Simulation summary

an SnS-type monolayer of SnSe, at -4% biaxial strain, relaxed from a polar start by PBEsol (remark: not checked against measurements; it has no polar well) → lattice constant along the armchair direction 4.067 Å, a_zigzag 4.068 Å, geometric thickness (between the outermost planes of atomic centers) 3.29 Å, polar shift of the metal sublattice along the armchair direction 0.002 Å, armchair-direction 2D stress (positive in tension) -1.74 N/m, 2D normal stress along the zigzag axis (tension positive, compression negative) -1.74 N/m